Computed values

1. am-Ga2O3, O atom (bonded to 3 Ga; 3.68 Å from the defect) at an O vacancy holding two H (charge 0; as two H on metals; the missing O was bonded to 3 Ga; nearest metals Ga at 1.7 Å, Ga at 1.9 Å, Ga at 2.1 Å, Ga at 2.9 Å and Ga at 3.2 Å): r2SCAN (remark: such values missed their lab check; a learned potential made the glass) ¹⁷O quadrupole coupling constant (C_Q) 5.87 MHz, η_Q 0.34
2. Nb at the Σ5 (001) twist boundary in body-centred cubic Mo, area per solute atom of 0.99 nm²: r2SCAN (remark: this method missed its lab check) min E_seg vs. substitutional solute in bulk Mo (E_seg < 0: segregation favored) -0.16 eV
3. a-Si:H with 10 at.% H (H12Si108 model), reaction Si-Si + HF → Si-F + H-Si of one molecule with one Si-Si bond, at one 2.43 Å bond picked for a low product, with the attacked Si bonded to 4 Si, and the leaving Si to 4 Si at angles of 62°, 91° and 119° to the bond, with the molecule beside it, before it reacts: r2SCAN+rVV10 (remark: a learned potential made the glass) distance of the leaving Si from the Si under attack 2.44 Å, separation between the Si under attack and the incoming molecule's F 2.97 Å, internuclear distance r from the transferred H to the F of the attacking molecule 0.99 Å, distance d(Si–H) between the leaving and transferred atoms 3.52 Å
4. amorphous In-Ga-Zn-O (In:Ga:Zn = 2:2:1), Ga atom (bonded to 4 O at 1.83 to 1.89 Å), quenched, defect-free, sample ID 6: HSE06 on r2SCAN geometries (remark: such values missed their lab check; a learned potential made the glass) ⁷¹Ga quadrupolar coupling constant C_Q -12.2 MHz
5. a-SiO2 functionalized with OH at 4.1 groups/nm², C atom (in C12H14Hf; bonded to H, 2 C and Hf; one of 8 alike) of the adsorbed product of the step O-H* + O-Hf(MeCp)2(OMe)* → (O)2Hf(MeCp)2* + MeOH (earlier: Hf(MeCp)2Me(OMe) binds at O-H and loses Me as CH4), coverage = 0.69/nm2: r2SCAN ΔSCF on r2SCAN+rVV10 geometries (remark: not checked against measurements; one small patch, and a learned potential made the glass; the surface is metastable, as it has a lower form; the product may have lower forms) core-level C 1s binding-energy shift (relative to C bonded to H, 2 C and Hf in gaseous Hf(MeCp)2Me(OMe), 1.42, 1.42 and 2.50 Å from its heavy neighbours) 0.41 eV, initial-state part of the C 1s shift (relative to C bonded to H, 2 C and Hf in gaseous Hf(MeCp)2Me(OMe), 1.42, 1.42 and 2.50 Å from its heavy neighbours) 0.94 eV, final-state (screening) part of the C 1s shift (relative to C bonded to H, 2 C and Hf in gaseous Hf(MeCp)2Me(OMe), 1.42, 1.42 and 2.50 Å from its heavy neighbours) -0.53 eV
6. gallium nitride, F_N–F_N, charge 0, atom: F with 3 Ga at 1.92 to 2.35 Å and 1 F at 2.46 Å, part of the defect: HSE06 ΔSCF on r2SCAN geometries (remark: such values missed their lab check, which had only other elements) F 1s BE shift referenced to the fluorine-on-nitrogen defect with charge +2 -1.88 eV
7. N on O's site in amorphous In-Ga-Zn oxide (In:Ga:Zn = 2:1:2), at an O site originally bonded to Zn at 1.98 Å, In at 2.08 Å, In at 2.09 Å, Fermi level at the conduction band minimum, against ½N2 and ½O2: HSE06 (relaxed in HSE06) (remark: a learned potential made the glass; not checked against measurements, and a related check on crystals missed; one site in one model) formation energy in charge state +1 5.41 eV, formation energy in charge state 0 4.49 eV, formation energy in charge state -1 3.93 eV
8. all-amorphous HfO2-on-In2O3 stack, In atom (bonded to 4 O at 2.06 to 2.31 Å and 1 N at 2.13 Å; bonded to the added N; 2.4 Å into the amorphous In2O3 from the interface) at an O vacancy with added NH (charge +2; 1.3 Å into the amorphous In2O3 from the interface) in a stack: HSE06 ΔSCF (remark: atoms' shifts narrowly missed their lab check; one small model of the interface; includes a wider rearrangement of the stack) core-level shift (CLS) of In 3d from its mean binding energy inside the pristine (defect-free) amorphous In2O3 0.01 eV